DFT results

[DFT-PBEsol] orthorhombic Hf2ZrPd4Ge2Si2 in Immm, constrained to the Hf2ZrNi4Ge2Si2 lattice: Debye characteristic temperature from elastic data = 459.9 K
[DFT (r2SCAN)] tetragonal RuGa2 in P4/mmm: near-Fermi-level density of states (DOS, window half-width ≈ 0.2 eV) = 0.464 states/eV per atom, average Fermi velocity = 4.893 10⁵ m/s, Hill shear modulus = 51.78 GPa, aggregate Young's modulus Y (VRH) = 136.9 GPa, elastic constant C11 = 183.2 GPa, elastic constant C12 = 67.50 GPa